When Te on O's site in monoclinic HfO2 in P21/c (on the O site with 3 Hf neighbours at a mean 2.08 Å, net spin 1 μB at charge +1 and 0 μB at charge 0) is calculated with HISS (remark: it has rearranged away from the named sites; one charge is never the lowest (negative U); such values missed their lab check), the vertical emission energy if radiative (electron capture at charge +1) is 2.20 eV and the vertical photoionization energy (electron release from charge 0) is 4.44 eV.